- bare (0001) face of ruthenium, reaction triazole → C2H2N3* + H* (by N-H scission; triazole = 1,2,4-triazole), 1.01 nm² supercell: rev-vdW-DF2//r²SCAN+rVV10 (remark: not checked against measurements) reaction energy from the separated reactants to the adsorbed products -2.17 eV